αII-VO(PO4), H_i by r2SCAN+rVV10 with HSE06 band edges (remark: further charges may be stable) → photoluminescence linewidth at 300 K for recombination of a valence-band hole with the defect in charge state 0 0.66 eV
trigonal Se, F_Se by r2SCAN+rVV10 with HSE06 band edges → photoluminescence linewidth at 300 K for recombination of a valence-band hole with the defect in charge state -1 0.26 eV